When the reaction acac* → CH3C(O)CHC(CH2)O* + H* on Ru(0001) (acac: acetylacetonate) is calculated with harmonic transition-state theory on optB88-vdW//rev-vdW-DF2 (remark: the same calculation in rev-vdW-DF2 missed its lab check on barriers), the log10 of the rate constant of the forward reaction in s⁻¹ at 200 °C is 11.0, the log10 of the rate constant of the forward reaction in s⁻¹ at 300 °C is 11.4, the log10 of the rate constant of the forward reaction in s⁻¹ at 400 °C is 11.7 and the log10 k_b (s⁻¹ per site, unit coverages) at 300 °C is 6.4.

We ran PBEsol on polar Pca2₁ orthorhombic HfO2 (ε_xx = ε_yy = -2% referred to the polar phase's (001) plane, this phase's own lowest-energy orientation) (remark: not checked against measurements) and found that its calculated band gap is 4.34 eV.